First-principles data

formula & system & functional & remark & core-level Ge 3d5/2 binding energy (from the vacuum level of the adsorbate-free surface, calibrated to one measured line) [eV] & core-level Ge 3d5/2 binding-energy shift (relative to the substrate's own line) [eV] & initial-state part of the Ge 3d5/2 shift (relative to the substrate's own line) [eV] & final-state (screening) part of the Ge 3d5/2 shift (relative to the substrate's own line) [eV] \\
\hline
bare Ge(100), with buckled dimers (p(2×2)) & surface Ge atom (bonded to 3 Ge, and to Si of the adsorbate; 0.3 Å below the adsorbate-free surface's top heavy atom; one of 3 alike) beside the adsorbed product of the step SiCl3* → SiCl2* + Cl* (earlier: Si2Cl6 dissociates at its bond to SiCl3; SiCl3 = trichlorosilyl), coverage 0.78 per nm² & r²SCAN ΔSCF on r²SCAN+rVV10 geometries & its lab check passed, but had no case like this; a 3p hole stands in for the 3d one; the product may have lower forms & 33.76 & -0.04 & -0.04 & 0.00 \\